Crystal; Case; Theory; Result
the intermediate in the aqueous cleavage of the B-O bond of BF2-OSi(OH)3 (a cluster model of borosilicate glass) by H2PO4⁻; "3 further explicit waters, etchant at 1 mol/L, associative path; at this point: adduct"; ωB97M-V/SMD//B3LYP-D4; "B-O WBO (bond to leaving group) 0.81; intrinsic atomic orbital (IAO) charge on the B center 1.00 e; intrinsic atomic orbital (IAO) charge of the departing oxygen -0.92 e"
first transition state in the aqueous cleavage of the B-O bond of B(OH)2-OSi(OH)3 (a cluster model of borosilicate glass) by HF2⁻; "6 further explicit waters, etchant at 1 mol/L, associative path; at this point: B-F forms"; ωB97M-V/SMD//B3LYP-D4; "B-O WBO (bond to leaving group) 0.89; intrinsic atomic orbital (IAO) charge on the B center 0.90 e; intrinsic atomic orbital (IAO) charge of the departing oxygen -0.88 e; B-F WBO (bond being formed) 0.30"